{"formula": "BiCu", "sg": "Pmma", "case": "two-dimensional crystal, 2-layer slab", "xc": "DFT-LDA", "remark": "doubtful", "density of states within about 0.2 eV of the Fermi level [states/eV per atom]": 0.270}
{"formula": "HfN₃Y₂", "sg": "P3̄m1", "xc": "r2SCAN+SOC", "density of states within about 0.2 eV of the Fermi level [states/eV per atom]": 0.177}
{"formula": "(100)-oriented CoNi₄Pt₂ surface", "sg": "C2/m", "case": "8.4 Å slab", "xc": "HISS", "density of states within about 0.2 eV of the Fermi level [states/eV per atom]": 0.263, "spin polarisation near the Fermi level [%]": -15.67, "largest spin moment on one atom [μB]": 2.531}
{"formula": "ZrCrB", "sg": "P4/nmm", "xc": "GGA-PBEsol", "density of states within about 0.2 eV of the Fermi level [states/eV per atom]": 0.618, "shear modulus (Hill average) [GPa]": 96.41, "Young's modulus (Hill average) [GPa]": 249.3, "elastic constant C11 [GPa]": 285.3, "elastic constant C12 [GPa]": 228.9, "elastic constant C13 [GPa]": 111.9}
{"formula": "(110)-oriented CuGeP₂ surface", "sg": "I4̄2d", "case": "3.7 Å slab", "xc": "GGA-PBEsol", "density of states within about 0.2 eV of the Fermi level [states/eV per atom]": 0.633}
{"formula": "GaRhSr", "sg": "P4/nmm", "xc": "GGA-PBEsol", "density of states within about 0.2 eV of the Fermi level [states/eV per atom]": 0.317}
{"formula": "(112̄0)-oriented MoNTa surface", "sg": "R3m", "case": "4.4 Å slab", "xc": "GGA-PBEsol", "density of states within about 0.2 eV of the Fermi level [states/eV per atom]": 0.622}
{"formula": "(001)-oriented Ga₂SrZn surface", "sg": "Cmcm", "case": "10.1 Å slab", "xc": "HSE", "density of states within about 0.2 eV of the Fermi level [states/eV per atom]": 0.540}
{"formula": "Ag₃Al₅", "sg": "P4/mmm", "xc": "r²SCAN", "density of states within about 0.2 eV of the Fermi level [states/eV per atom]": 0.317}
{"formula": "Mo₃Nb₂Ti", "sg": "Amm2", "xc": "TM", "density of states within about 0.2 eV of the Fermi level [states/eV per atom]": 0.999}
{"formula": "(100)-oriented CaPt₃Si surface", "sg": "I4mm", "case": "4.0 Å slab", "xc": "r²SCAN", "remark": "doubtful", "density of states within about 0.2 eV of the Fermi level [states/eV per atom]": 0.167}
{"formula": "(101)-oriented PtRu₄Sc₅ surface", "sg": "P4/mmm", "case": "6.2 Å slab", "xc": "GGA-PBEsol", "density of states within about 0.2 eV of the Fermi level [states/eV per atom]": 0.751}